- amorphous Al₂SiO₅ network, reaction Al-O + H2O → Al-OH + H-O of one molecule with one Al-O bond, at the product geometry, for one 1.81 Å bond chosen as representative, which had 4 O around the attacked Al and 3 Al around the leaving O, at 110° and 115° to the bond: r²SCAN+rVV10 (remark: a learned potential made the glass; other bonds change too; the attacked bond doesn't fully break) separation between the Al under attack and the departing O 1.87 Å, distance from the molecule-derived O to the attacked Al site 1.93 Å, distance between the O of the molecule and the transferred H 2.54 Å, distance between the leaving O and the transferred H 0.98 Å